{"compound": "amorphous GaZnO_x (Ga/Zn = 1/5)", "system": "O atom (neighbours Zn at 1.92 Å (which has 3 O), Zn at 1.94 Å (4 O), Zn at 2.00 Å (4 O), Zn at 2.15 Å (5 O); 3.61 Å from the defect) at an O vacancy (charge +1; the missing O was bonded to 5 Zn; nearest metals Zn at 2.2 Å, Zn at 2.2 Å, Zn at 2.3 Å, Zn at 2.4 Å and Zn at 2.7 Å)", "method": "LAK on r²SCAN geometries", "remark": "not checked against measurements; a learned potential made the glass; it may ionize in a larger cell; this form is never the stable one in HSE06", "isotropic ¹⁷O hyperfine coupling [MHz]": -40.3, "principal ¹⁷O hyperfine value (smallest in size) [MHz]": -31.5, "principal ¹⁷O hyperfine value (middle in size) [MHz]": -31.7, "principal ¹⁷O hyperfine value (largest in size) [MHz]": -57.8}
{"compound": "wurtzite GaN with Ca on 33.3% of the cation sites and Nb on 16.7% of the cation sites", "system": "stress-free, one quasi-random Ga24Ca16Nb8N48 cell, single domain", "method": "hybrid DFT (HSE06)", "remark": "the same calculation in r2SCAN+rVV10 missed its lab check; uncertain, as one strain is very soft", "piezoelectric constant d31 [pm/V]": -2.8, "piezoelectric constant d15 [pm/V]": -3.8}
{"compound": "InF₃(011̄2)", "system": "reaction InBr2* + F* → In vacancy + InFBr2(g) at a top In atom (originally bonded to 6 F), in-plane supercell area: 1.17 nm2", "method": "RPBE//r²SCAN+rVV10", "remark": "not checked against measurements; a state may be metastable", "desorption energy of the etch product [eV]": 1.97}
{"compound": "W(110) (clean surface)", "system": "trimethylaluminium adsorbed on a full inhibitor layer of acetic acid (bound by AcOH → C2H3O2* + ½ H2; 7.4 per nm²), 1.48 nm² periodic slab model", "method": "transition-state theory on rev-vdW-DF2//r²SCAN+rVV10", "remark": "not checked against measurements; with estimated vibrations", "Arrhenius activation energy of molecular desorption (250 °C) [eV]": 1.08, "log10 of the rate constant of molecular desorption in s⁻¹ (150 °C)": 6.4, "log10 of the rate constant of molecular desorption in s⁻¹ (250 °C)": 8.9, "log10 of the rate constant of molecular desorption in s⁻¹ (350 °C)": 10.5}
{"compound": "monoclinic (P21/c) ZrO2 with Cr on 18.8% of the cation sites and compensating vacancies on 4.69% of the O sites", "system": "stress-free, one quasi-random Zr26Cr6O61 cell", "method": "hybrid DFT (HSE06)", "remark": "not checked against measurements", "mean optical permittivity": 4.53}
{"compound": "amorphous Ga₂O₃", "system": "O atom (neighbours Ga at 1.84 Å (which has 4 O), Ga at 1.91 Å (3 O), Ga at 1.91 Å (5 O); 2.94 Å from the defect) at an O vacancy (charge +1; the missing O was bonded to 3 Ga; nearest metals Ga at 1.7 Å, Ga at 2.3 Å, Ga at 3.1 Å, Ga at 3.3 Å and Ga at 3.6 Å)", "method": "HSE06 on r²SCAN geometries", "remark": "not checked against measurements; a learned potential made the glass; this form is never the stable one in HSE06", "isotropic ¹⁷O hyperfine coupling [MHz]": -60.6, "principal ¹⁷O hyperfine value (smallest in size) [MHz]": -50.4, "principal ¹⁷O hyperfine value (middle in size) [MHz]": -51.1, "principal ¹⁷O hyperfine value (largest in size) [MHz]": -80.2}
{"compound": "LuRh3B2", "space_group": "P6/mmm", "system": "r2SCAN structure", "method": "PBEsol + Boltzmann transport with a constant mean free path", "remark": "the same calculation in r2SCAN missed its lab check; may not be converged; so anisotropic that a polycrystal's value can lie far from the mean", "ordinary weak-field Hall coefficient at 295 K (negative if electron-like) (field along a) [×10⁻¹⁰ m³/C]": 1.73, "ordinary weak-field Hall coefficient at 295 K (negative if electron-like) (field along c) [×10⁻¹⁰ m³/C]": 0.510, "ordinary weak-field Hall coefficient at 295 K (negative if electron-like) (averaged over directions) [×10⁻¹⁰ m³/C]": 1.32}
{"compound": "amorphous SiO₂ with 4.1×10¹⁴ OH/cm²", "system": "reaction O-H* + MoCp2H2 → O-MoH(C5H5)2* + H2 (MoCp2H2 = bis(cyclopentadienyl)dihydridomolybdenum), 1.45 nm² periodic slab model", "method": "r²SCAN+rVV10", "remark": "this method missed its lab check on barriers; a higher saddle may lie on the way; one patch of a glass that a learned potential made; the adsorbed and transition states count from slightly different forms of the surface; the reference surface relaxed to a lower form; the slab has a lower form; the surface rearranged as it relaxed", "activation barrier (from the adsorbed state) [eV]": 1.46}
{"compound": "dissociative electron ionisation of an isolated InF molecule (products: In, F⁺, 2 e⁻)", "method": "CCSD(T)//ωB97X-D3(BJ)", "remark": "not checked against measurements", "thermochemical threshold energy at 0 K [eV]": 22.70}
{"compound": "substrate-free HfO₂ film with a thickness of 8 cation layers, cut parallel to the (101) plane of the polar Pca21 crystal", "system": "polar axis along c, 2 O per surface replaced by 2 F each, per 36 Å² cell", "method": "r²SCAN+rVV10", "remark": "not checked against measurements; it may have no barrier to the lower form; only metastable", "spacing between cation layers 7 and 8 (counted from the polarization's positive face) [Å]": 1.731}
{"compound": "gas-phase dissociative electron attachment e⁻ + SiHMe2 → SiHMe + CH3⁻", "method": "CCSD(T)//ωB97X-D3(BJ)", "remark": "not checked against measurements", "thermochemical threshold energy at 0 K [eV]": 2.64}
{"compound": "amorphous Al₂O₃ with 7.2×10¹⁴ OH/cm²", "system": "MoO2Cl2 adsorbed on a full inhibitor layer of ethanol (bound by EtOH + OH* → C2H5O* + H2O; 5.4 per nm²), less one molecule per cell,, 1.11 nm² periodic slab model", "method": "transition-state theory on rev-vdW-DF2//r²SCAN+rVV10", "remark": "not checked against measurements; one patch of a glass that a learned potential made; the slab has a lower form; with estimated vibrations", "Arrhenius activation energy of molecular desorption (400 °C) [eV]": 0.81, "log10 of the rate constant of molecular desorption in s⁻¹ (250 °C)": 10.5, "log10 of the rate constant of molecular desorption in s⁻¹ (400 °C)": 12.3}